According to rigid-ion Morse (force field), barium zirconium titanium oxide (Ba3ZrTi2O9) (Pmm2) ((010) in-plane biaxial strain of +3%) has a cell volume per atom of 14 A^3/atom.
According to DFT (r2SCAN), lutetium scandium manganese carbide (LuScMn4C4) (F222) ((001) in-plane biaxial strain of +3.6%) has a cell volume per atom of 11 A^3/atom.
At the rev-vdW-DF2 level, W2O3I2Br2 (P1) shows a cell volume per atom of 25 A^3/atom.
At the DFT (r2SCAN) level, tungsten molybdenum germanide (W2MoGe6) (C222) shows a cell volume per atom of 15 A^3/atom.